HSE predicts that the (001) surface of Cu3Nb2O8 (space group P-1) (11.5 Å film) (remark: not the ground state) has an ionization potential (IP) of 8.7 eV.
LDA gives the (110) surface plane of orthorhombic Cu2SiS3 (space group Cmc2_1) (16.3 Å thick layer) an ionization potential (IP) of 5.5 eV.